Computed values

BiIn2Pd4Zr4Sb (I-4)
functional: hybrid DFT (HSE06)
remark: doubtful
CBM effective mass: 0.44 m₀

PbCdSn2Se4 (C2/m)
functional: DFT (LDA)
remark: doubtful: the gap is so narrow that the bands may be inverted
CBM effective mass: 0.17 m₀

calcium metavanadate (C2/c)
functional: WC
CBM effective mass: 2.45 m₀

CaOBr (C2/m), two-dimensional crystal, thickness 1 layer
functional: DFT (LDA)
CBM effective mass: 0.93 m₀

Mg2SeI2 (R-3m)
functional: HSE12
CBM effective mass: 0.42 m₀

Mg4SiGeO8 (F-43m)
functional: hybrid DFT (HSE06)
CBM effective mass: 0.37 m₀

MnCaF6 (Fm-3m)
functional: DFT (r2SCAN)
remark: doubtful
CBM effective mass: 2.23 m₀

Pt2SSe2Te (P21), two-dimensional crystal, 3L
functional: rVV10
CBM effective mass: 0.69 m₀

Sn2Ti2ZrS10 (C2/m), two-dimensional crystal, thickness 1 layer
functional: DFT (LDA)
CBM effective mass: 0.64 m₀

RhCoAs2P2 (Pc)
functional: optPBE-vdW
CBM effective mass: 0.56 m₀

antimony thiophosphate (C2221)
functional: TASK
CBM effective mass: 0.71 m₀

AuKTe2 (P4/mbm)
functional: revTPSS
CBM effective mass: 0.56 m₀